Computed values

When the aqueous [GeF4(OH)2]²⁻ ion (octahedral, singlet) is calculated with B3LYP-D4/C-PCM with no outer waters, the shortest bond length from Ge to F is 1.854 Å, the longest bond length from Ge to F is 1.871 Å and the bond length from Ge to hydroxide is 1.872 Å. When aqueous [GeF2(OH)3]⁻ (trigonal bipyramidal, singlet) is calculated with B3LYP-D4/C-PCM with no outer waters, the shortest bond length from Ge to F is 1.838 Å, the longest bond length from Ge to F is 1.884 Å and the bond length from Ge to hydroxide is 1.803 Å.